First-principles data

calcium palladium arsenide Ca2Pd8As (Amm2) by r²SCAN → average net Bader charge per Ca atom 1.47 e, average net Bader charge per Pd atom -0.36 e, average net Bader charge per As atom -0.03 e